Simulation summary

- Al2O3 (amorphous) between the (111) faces of two platinum electrodes, Pt atom (bonded to 1 O at 2.08 Å and 9 Pt at 2.72 to 2.98 Å; in the electrode's outer plane) in a stack: LAK ΔSCF on r2SCAN geometries (remark: atoms' shifts narrowly missed their lab check; one small model of the interface) Pt 4f CLS vs. mean BE inside the electrode 0.19 eV
- β-silicon nitride, Pt at an interstitial site (Pt_i), charge 0, atom: Pt with 9 N at 2.37 to 2.92 Å and 5 Si at 2.67 to 3.06 Å, part of the defect: PBEsol ΔSCF on r2SCAN geometries (remark: such values missed their lab check, which had only other elements; less sure, as charge may have moved towards the hole) Pt 4f BE shift referenced to the platinum-on-silicon defect with charge 0 -3.83 eV
- α-Al2O3 [R-3c], Pt on Al's site, charge -3, atom: Pt with 3 O at 1.96 to 2.37 Å and 1 Al at 2.42 Å, part of the defect: PBEsol ΔSCF on r2SCAN geometries (remark: such values missed their lab check, which had only other elements) Pt 4f BE shift referenced to the platinum-on-aluminum defect with charge +1 -7.41 eV
- amorphous SiO2 between Pt(111) electrodes, Pt atom (bonded to 1 O at 2.00 Å and 9 Pt at 2.72 to 2.86 Å; in the electrode's outer plane) in a stack: PBEsol ΔSCF on r2SCAN geometries (remark: atoms' shifts narrowly missed their lab check; one small model of the interface; the stack has a lower, rebuilt form) Pt 4f CLS vs. mean BE inside the electrode 0.29 eV, Pt 4f BE shift due to initial-state effects, relative to the average BE inside the electrode 0.19 eV, final-state term of ΔEB(Pt 4f) relative to the mean EB in the electrode interior 0.10 eV